Calculated properties

compound  symmetry  system  theory  largest on-site spin moment [μB]
ordered InP0.875Sb0.125  R3m  neutral vacancy on the In sublattice (site 1 of 8), supercell of 48 atoms  CAM-B3LYP  0.556
La3CrAlS7  P6_3  -  r²SCAN+rVV10  3.542